Calculated properties

Q: What does r²SCAN give for HfTaCO in P2_1/m (NSP calculation)?
A: The density is 13.70 g/cm³, the cohesive energy is 7.74 eV/atom and the states at Fermi level is 0.313 per eV per atom.

Q: What does r²SCAN+rVV10 give for Mg2Cd2Te3Se in Cm?
A: The density is 4.74 g/cm³, the energy above competing phases is 35 meV/atom and the cohesive energy is 2.90 eV/atom.

Task: estimate the r²SCAN result for Sr2Rh3Zn in R-3m.
Answer: density 7.97 g/cm³, energy above competing phases -1 meV/atom, cohesive energy 3.92 eV/atom and states at Fermi level 0.53 per eV per atom

Task: estimate the r²SCAN result for Pt15B16As in Cm.
Answer: density 13.87 g/cm³, energy above competing phases 120 meV/atom, cohesive energy 5.97 eV/atom and states at Fermi level 0.18 per eV per atom

Q: What does r²SCAN+rVV10 give for Cs2Au2SnS4 in Fddd?
A: The density is 5.66 g/cm³, the energy above competing phases is -35 meV/atom and the cohesive energy is 3.61 eV/atom.

Task: estimate the r²SCAN+rVV10 result for AgCuHgSiS4 in I-4.
Answer: density 5.38 g/cm³, energy above competing phases 6 meV/atom and cohesive energy 3.60 eV/atom

Task: estimate the r²SCAN result for orthorhombic neodymium(III) sulfide.
Answer: density 5.35 g/cm³ and energy above competing phases -55 meV/atom
In the lab, Nd2S3 (Pnma) shows a density of 5.46 g/cm³ (orthorhombic, 298 K).

Q: What does r²SCAN give for Th2Zr2N3 in C2/m?
A: The density is 9.54 g/cm³, the energy above competing phases is 74 meV/atom, the cohesive energy is 6.91 eV/atom and the states at Fermi level is 0.42 per eV per atom.

Q: What does r²SCAN give for Hf8N7 in Fm-3m?
A: The density is 13.70 g/cm³, the cohesive energy is 7.40 eV/atom and the states at Fermi level is 0.382 per eV per atom.

Task: estimate the r²SCAN+rVV10 result for Sc6GeSe5 in C2/m.
Answer: density 5.02 g/cm³, energy above competing phases 1 meV/atom, cohesive energy 5.32 eV/atom and states at Fermi level 0.50 per eV per atom

Q: What does r²SCAN give for Zn2GeS4 in I-4?
A: The density is 3.81 g/cm³, the energy above competing phases is 19 meV/atom and the cohesive energy is 3.38 eV/atom.

Q: What does r²SCAN+rVV10 give for ullmannite-type IrSbSe in P2_13?
A: The density is 10.92 g/cm³, the energy above competing phases is -129 meV/atom and the cohesive energy is 4.92 eV/atom.
In experiments on it, the density is 11.04 g/cm³ (pyrite type, 298 K, ordered, X-ray density).